When the band of the O-H stretch of weakly hydrogen-bonded OH bonded to Si (one mode per cell) at the reacting site before the step O-MoCl4* + H2O → O-MoCl3(OH)* + HCl (earlier: MoCl5 binds at O-H and loses Cl as HCl) on SiO2(101) (α-cristobalite, 4.9 single silanols/nm²) (computational cell 1.6 nm² in area) is calculated with r²SCAN+rVV10 (remark: such values missed their lab check in r2SCAN+rVV10; rough for a hydrogen-bonded group), the 0→1 transition wavenumber (Morse oscillator estimate) is 3497 cm-1.